Task: estimate the G0W0 from r²SCAN + r²SCAN+rVV10 relaxation energies result for boron-site palladium (PdB) in hexagonal BN (remark: less sure for a partly filled d or f shell; an unsure finite-size correction; the host's gap may be too narrow; not converged with the cell's size; not checked against measurements).
Answer: (2−/3−) charge transition level above the VBM 5.46 eV

Task: estimate the dielectric-dependent range-separated hybrid r²SCAN result for free-standing 1T-ZrSe$_{2}$ monolayer with Hf at the Zr site (remark: the defect holds the carrier little better than the perfect sheet does; such values missed their lab check).
Answer: (2+/0) charge transition level above the VBM -0.25 eV, (2+/0) charge transition level below the CBM 2.07 eV and (+2/0) charge transition level relative to the vacuum level -6.75 eV

Q: What does DD-RSH-CAM give for interstitial Fe in zinc-blende GaP in F-43m (remark: a lower state may be missing; a less sure level; may be too deep; less sure for a partly filled d or f shell; this method missed its lab check)?
A: The (+/0) charge transition level above the VBM is 2.25 eV and the (+/0) charge transition level below the CBM is 0.06 eV.

Task: estimate the r²SCAN+rVV10 + spin-orbit coupling result for gold atom replacing molybdenum in a free-standing 2H-MoSe$_{2}$ monolayer (remark: such values missed their lab check).
Answer: (0/−) charge transition level above the VBM 1.03 eV, (0/−) charge transition level below the CBM 0.43 eV, (0/-1) charge transition level relative to the vacuum level -4.45 eV, (−/2−) charge transition level above the VBM 1.87 eV, (−/2−) charge transition level below the CBM -0.41 eV and (-1/-2) charge transition level relative to the vacuum level -3.61 eV